rhombohedral MgNi4O8 in R-3m, gap: HSE06, wavelength: 290, period: 150, width: 45, height: 225 by r²SCAN+U with the gap of HSE06, with independent particles -> film's refractive index n at 290 nm 2.71, film's extinction coefficient k at 290 nm 2.21